Simulation summary

According to DFT (r2SCAN), hcp-Ru STGB (10-12)[1-210] with W solute (ground-state solute position, one solute per 0.69 nm² of boundary) has a shortest W-Ru distance from the solute of 2.59 Å, a Bader charge of the W solute of 0.88 e and a Voronoi volume of the W solute of 14.9 Å³.